We ran HSE06-D3(BJ)//r2SCAN+rVV10 on the etch step (*O)3Si(OH) + HF(g) + HF(g) → (*O)3SiF + HF(g) + H2O(g) (HF replacing OH, with a second HF as the proton's relay) on α-cristobalite SiO2(101) with 4.9 Q3 silanols per nm² (lateral cell area of 1.63 nm²) (remark: r2SCAN+rVV10 missed its lab check on barriers) and found that its intrinsic activation energy (relative to the adsorbed reactant) is 1.08 eV.